With DFT (r2SCAN), we obtain for an O vacancy with added H and F near the interface of orthorhombic Hf0.5Zr0.5O2(100) on amorphous SiO2 (0.7 Å beyond interface 1, inside orthorhombic Hf$_{0.5}$Zr$_{0.5}$O$_2$) (remark: one site in one model; a metastable level in HSE06; its depth differs with its charge; the same calculation in HSE06 missed its lab check) a thermodynamic transition level (+1/0) with respect to the valence band maximum of orthorhombic Hf$_{0.5}$Zr$_{0.5}$O$_2$ of 2.35 eV and a thermodynamic transition level (0/-1) with respect to the valence band maximum of orthorhombic Hf$_{0.5}$Zr$_{0.5}$O$_2$ of 4.42 eV.
With hybrid DFT (HSE06), we obtain for a V_O–F complex near the o-Hf$_{0.5}$Zr$_{0.5}$O$_2$(100)/a-Al$_2$O$_3$ interface (0.0 Å deep in a-Al$_2$O$_3$, measured from interface 1) (remark: one site in one model; the glass itself may hold the carrier; this method missed its lab check) a thermodynamic transition level (+1/-1) with respect to the valence band maximum of orthorhombic Hf$_{0.5}$Zr$_{0.5}$O$_2$ of 5.28 eV.